Calculated properties

[transition-state theory on rev-vdW-DF2//r²SCAN+rVV10] bare W(110), tetrakis(ethylmethylamido)hafnium adsorbed on a full inhibitor layer of butanethiol (bound by BuSH → C4H9* + S* + ½ H2; 2.7 per nm²), less one molecule per cell,, 1.48 nm² cell, gas at 10 Pa (remark: not checked against measurements; with estimated vibrations): log10 of the equilibrium fractional coverage by the intact molecule at 250 °C, ignoring reactions = -7.3